Computed values

formula & symmetry & system & functional & remark & result \\
\hline
amorphous In-Ga oxide (In:Ga = 1:1) & - & Ga atom (neighbours O at 1.84, 1.89, 1.92 and 2.01 Å; H at 1.71 Å; nearest metal Ga at 2.90 Å; 1.71 Å from the defect) at interstitial H (charge -1; as H on metal; nearest metals Ga at 1.7 Å, Ga at 2.0 Å, In at 3.1 Å, In at 3.1 Å and In at 3.3 Å) & LAK ΔSCF on r2SCAN geometries & not checked against measurements; a learned potential made the glass; usually not the lowest form at this charge; without the cell's charged background, about 0.2 eV higher per unit of positive charge & core-electron binding energy shift ΔCEBE of Ga 2p from the Ga mean in the defect-free film -0.32 eV \\
diamond cubic elemental silicon & - & substitutional Ge next to substitutional Te, charge +1, spin 1/2, about C3v symmetry, nucleus: Si with 4 Si at 2.35 to 2.36 Å, 8.17 Å from the atom with the most spin, mean of 6 alike & PBEsol on HSE06 geometries & probably depends on the cell's size; sensitive to the k-mesh; the isotropic part lacks core polarization & ²⁹Si Fermi contact term -17.3 MHz; b(²⁹Si) (A∥ = a + 2b) -0.22 MHz \\
baddeleyite-type hafnium(IV) oxide & - & Al dopant on a Hf site next to a S dopant on an O site, net charge +3, at the O lattice position having 3 Hf atoms 2.04 to 2.14 Å away & r²SCAN & such values missed their lab check, which had only other elements; the frozen core may make Hf's shifts 10 to 20% too large & initial-state chemical shift of the hafnium 4f binding energy for one atom 3.2 Å from the centre of the defect, referenced to the perfect lattice 0.74 eV; initial-state chemical shift of the hafnium 4f binding energy for one atom 3.6 Å from the centre of the defect, referenced to the perfect lattice 0.83 eV; initial-state Hf 4f core-level binding-energy shift relative to the perfect crystal (single atom 3.7 Å from the defect center, lower value of the 2 inequivalent sites at that distance) 0.52 eV; Hf 4f BE(defective) − BE(pristine), initial state only, 2-atom mean for the higher-valued of 2 kinds of site at 3.7 Å from the defect centre 0.81 eV \\
amorphous multicomponent oxide with In, Ga and Zn cations in a mole ratio of 5:1:3 & - & O atom (neighbours Ga at 1.89 Å (which has 4 O), Zn at 1.92 Å (4 O), Zn at 2.04 Å (4 O); 3.27 Å from the defect) at interstitial H (charge -1; as H on metal; nearest metals In at 1.8 Å, In at 1.9 Å, Zn at 2.7 Å, Zn at 3.4 Å and In at 3.4 Å) & r²SCAN & such values missed their lab check; a learned potential made the glass; usually not the lowest form at this charge; includes a lasting rearrangement of the glass & ¹⁷O quadrupole coupling constant (C_Q) 4.12 MHz; η$_Q$ 0.47 \\
diffusion of the pair of substitutional Cu and a vacancy on Ru sites along the Σ7 (321)[-111] symmetric tilt grain boundary in CsCl-type RuAl & - & - & r²SCAN & not checked against measurements & migration barrier E$_m$, [$\bar{1}$11] direction 2.98 eV; migration barrier E$_m$, [1$\bar{4}$5] direction 2.98 eV; migration barrier along the easiest direction, referenced to bulk 0.71 eV; migration barrier in the easiest direction minus the bulk's, plus the segregation energy -0.72 eV \\
gallium zinc oxide (amorphous, 1 Ga per 1 Zn) & - & Ga atom (bonded to 4 O; 3.96 Å from the defect) at an O vacancy (charge 0; the missing O was bonded to 2 Ga and 1 Zn; nearest metals Ga at 1.5 Å, Ga at 1.7 Å, Zn at 2.5 Å, Ga at 3.5 Å and Ga at 3.8 Å) & r²SCAN & not checked against measurements; a learned potential made the glass; with the core hole its sign may differ & initial-state Ga 1s core-level shift (CLS) from the mean Ga binding energy in the defect-free film 0.14 eV; Ga 1s binding energy shift in the initial-state approximation, relative to the same atom without the defect 0.02 eV \\
F-covered Pd(111) at a coverage of 5.1 F atoms/nm², starting from the clean surface & - & reaction F(g) → F(surface), A = 0.79 nm² per surface cell & RPBE//r2SCAN+rVV10 & r2SCAN+rVV10 missed its lab check; its electronic state is in doubt; r2SCAN+rVV10's magnetism here may be an artefact & average reaction energy from zero to this coverage -2.72 eV \\
Cu-Be compound CuBe & Pm$\bar{3}$m & fully relaxed (112)[$\bar{1}$$\bar{1}$1] shear deformation & RPBE & not checked against measurements; the structure may change to another form before the highest stress & shear strain (engineering) at peak stress 28 % \\
rutile TiO2 & P42/mnm & Pt on Ti's site, net spin 0 μB at charge 0 and 1 μB at charge -1 & DD-r2SCAN & depends on the cell's size; from an extrapolated curve; such barriers missed their lab check, and real ones can be far lower & classical electron capture barrier at charge 0 from the configuration coordinate diagram 0.00 eV; Marcus barrier height for electron trapping at the defect with charge 0 0.00 eV \\
zinc-blende GaP & F-43m & Si on Ga's site next to Si on Ga's site, charge +1, spin 1/2, about C2v symmetry, nucleus: P with 4 Ga at 2.34 to 2.36 Å, 5.9 Å from the atom with the most spin, mean of 2 alike & HSE06 & the isotropic part lacks core polarization & eigenvalue of A(³¹P) closest to zero 83.9 MHz; middle principal phosphorus-31 HFC value by magnitude 87.6 MHz; ³¹P HFC A$_{zz}$ (principal value of largest magnitude) 97.6 MHz \\
bare monoclinic ZrO2(-111) & - & ordered monolayer of the phosphonic acid C11H25O4P (R-PO(OH)2 → RPO3H* + H*, R = 11-hydroxyundecyl, H* on a surface anion) & r2SCAN+rVV10 on rev-vdW-DF2 geometries & this kind of calculation missed its lab check; at one density or more, a proton has passed between the heads, so the equation gives their average form; at one density or more, protons moved, so the layer isn't quite the equation's product & most favorable packing density by energy per molecule (2.25 or 4.51) 2.25 molecules/nm² \\
layered hexagonal (held flat) GaN with Li on 12.5% of the cation sites and Hf on 25% of the cation sites & - & stress-free, one quasi-random Ga30Hf12Li6N48 cell & r2SCAN+rVV10 & not checked against measurements & relative energy (wurtzite phase = 0) 145.3 meV per formula unit \\